- alpha-cristobalite SiO2 (101) surface carrying 4.9 × 10¹⁴ single silanols/cm², band of the bend of OH bonded to Hf (one mode per cell) at the reacting site after the step O-Hf(OMe)3* + H2O → O-Hf(OH)(OMe)2* + MeOH (earlier: Hf(OMe)4 monomer binds at O-H and loses OMe as MeOH), in-plane cell area of 1.6 nm²: DFT (PBEsol) (remark: not checked against measurements; the product may have lower forms; less sure, as it couples to atoms that were held) per-cell infrared absorption intensity for light polarized normal to the surface 5.9 km/mol
- Si(001)-(2×1) slab with the remaining surface sites passivated by hydrogen, band of the Ge-Si stretch of SiH3 bonded to Ge (one mode per cell) at the reacting site after the step SiH3Cl(g) → SiH3* + Cl* (at the two atoms of one dimer (bare Ge and bare Ge)), in-plane cell area of 2.4 nm²: DFT (PBEsol) (remark: not checked against measurements; the product may have lower forms) per-cell infrared absorption intensity for light polarized normal to the surface 0.1 km/mol
- β-Si3N4(0001) surface terminated with 6.0 NH2 and 6.0 NH per nm², band of the symmetric N-H stretch of weakly hydrogen-bonded NH2 bonded to Hf and Si (the higher in wavenumber of 2 such; one mode per cell) at the reacting site before the step N-HfCl(NH2)2* + NH3 → N-Hf(NH2)3* + HCl (earlier: HfCl4 binds at N-H and loses Cl as HCl, then NH3 replaces the grafted group's Cl with NH2, releasing HCl (twice)), in-plane cell area of 1.5 nm²: r2SCAN+rVV10 (remark: not checked against measurements) per-cell infrared absorption intensity for light polarized normal to the surface 0.2 km/mol
- a-InGaZnO4 (6.9 OH/nm²), band of the O-H stretch of hydrogen-bonded OH bonded to Ga and In (one mode per cell) at the reacting site after the step O-GaMe2* + H2O → O-GaMe(OH)* + CH4 (earlier: GaMe3 binds at O-H and loses Me as CH4), in-plane cell area of 1.2 nm²: r2SCAN+rVV10 (remark: not checked against measurements; one small patch, and a learned potential made the glass; the product may have lower forms) per-cell infrared absorption intensity for light polarized normal to the surface 5.3 km/mol
- clean (0001) surface of ruthenium, band of the symmetric Si-Cl stretch of Cl bonded to Ru and Si (mixed with the Ru-Si stretch of Si bonded to three Cl and Ru; one mode per cell) at the reacting site after the step SiCl4 → SiCl3* + Cl*, in-plane cell area of 1.0 nm²: DFT (PBEsol) (remark: not checked against measurements; the product may have lower forms) per-cell infrared absorption intensity for light polarized normal to the surface 0.5 km/mol